crystal; theory; remark; result
Pb(111) on top of W₂C(111) (ζ-Fe2N type); r²SCAN+rVV10; -; "interface separation energy 1.95 J/m^2; work of adhesion (limited to the metal's work of cohesion) 0.93 J/m^2; Young contact angle θ_Y 0 degrees; interfacial distance 1.86 Å"
Pnma Sr₂Si(010) covered by I4₁/amd YSi₂(103); r²SCAN+rVV10; this method failed a lab check: work of separation; work of separation per unit area 1.48 J/m^2
Pm-3m SrZrO3(110) on Fddd Ag2SO4(011); r²SCAN+rVV10; -; "work of separation per unit area 1.30 J/m^2; shortest nearest-neighbour distance across the interface 2.27 Å; interfacial dipole 0.51 eV"
Pnma GdScO₃(001) covered by F-43m NiMnSb(110); r²SCAN+rVV10; this method failed a lab check: work of separation; work of separation per unit area 1.69 J/m^2
Pt(001) on top of BaO(001) (rock salt type); r²SCAN+rVV10; this method failed a lab check: a work of adhesion's change between two substrates; "interface separation energy 1.53 J/m^2; work of adhesion (limited to the metal's work of cohesion) 1.53 J/m^2; Young contact angle θ_Y 113 degrees"
C2/c Y₂SiO₅(20-1) covered by P6₃/mmc MoSe₂(0001); r²SCAN+rVV10; -; "work of separation per unit area 0.38 J/m^2; shortest nearest-neighbour distance across the interface 2.75 Å; interfacial dipole -0.14 eV"
double-layer BiOI; r²SCAN+rVV10; -; "separation energy per unit area 0.274 J/m^2; shear stiffness K_s 14.6 GPa/nm; interlayer gap d_gap (nucleus to nucleus) 3.134 Å"
P6₃/mmc Nb₂GaC(0001) covered by Fm-3m LaTe(100); r²SCAN+rVV10; -; "work of separation per unit area 2.13 J/m^2; shortest nearest-neighbour distance across the interface 2.72 Å; contact potential difference (CPD) -1.89 eV"
I-4 ZnGa₂Se₄(100) covered by Pm-3m Rb₃AuO(100); r²SCAN+rVV10; -; "work of separation per unit area 1.38 J/m^2; shortest nearest-neighbour distance across the interface 1.76 Å; interfacial dipole -2.89 eV"
P-4m2 Si₃Ge(112) [diamond structure (110)] covered by R-3m Sb₂Te₃(0001); r²SCAN+rVV10; -; "work of separation per unit area 0.74 J/m^2; shortest nearest-neighbour distance across the interface 2.59 Å; interfacial dipole -0.14 eV"
P4₂/mnm MnF₂(100) covered by Pnnm Ti₂Se(100); r²SCAN+rVV10; this method failed a lab check: work of separation; work of separation per unit area 1.49 J/m^2
Fm-3m Rh(110) covered by Fm-3m Co₂MnSi(110); r²SCAN+rVV10; -; "work of separation per unit area 4.66 J/m^2; shortest nearest-neighbour distance across the interface 2.43 Å; contact potential difference (CPD) 0.21 eV"
Fm-3m SrF₂(110) covered by I-42d CuGaS₂(101); r²SCAN+rVV10; -; "work of separation per unit area 0.61 J/m^2; shortest nearest-neighbour distance across the interface 1.84 Å; interfacial dipole 1.82 eV"
P6/mmm YGa2(11-20) on I4/mcm Ni2B(110); r²SCAN+rVV10; -; "work of separation per unit area 4.10 J/m^2; shortest nearest-neighbour distance across the interface 2.27 Å; contact potential difference (CPD) -0.32 eV"
P6/mmm YCu₅(10-10) covered by Cmcm Pd₃S(111); r²SCAN+rVV10; -; "work of separation per unit area 3.88 J/m^2; shortest nearest-neighbour distance across the interface 2.45 Å; contact potential difference (CPD) 1.24 eV"
TiN(001) on top of Li₂SiO₃(100) (lithium metasilicate type); r²SCAN+rVV10; this method failed a lab check: a work of adhesion's change between two substrates; "interface separation energy 0.58 J/m^2; work of adhesion (limited to the metal's work of cohesion) 0.58 J/m^2; Young contact angle θ_Y 132 degrees"